Calculated properties

r2SCAN+rVV10 predicts that ZrIrIn in P-62m, hexagonal (remark: the magnetic order is undecided) has a net moment of 0.03 μB per atom.

r2SCAN predicts that Sc12Co6Al in Im-3, cubic has a net moment of 0.05 μB per atom.